Computed values

According to r²SCAN, Mn2As3 (R-3c, rhombohedral) has a calculated band gap of 0.00 eV.
At the HSE level, ordered Hf0.5Zr0.5Ge (Pmc21, orthorhombic) shows a calculated band gap of 0.00 eV.
According to HSE, CsAuBr2 (R-3m, rhombohedral) has a calculated band gap of 4.48 eV.
According to r²SCAN, phenakite-type FLiBe has a calculated band gap of 8.60 eV.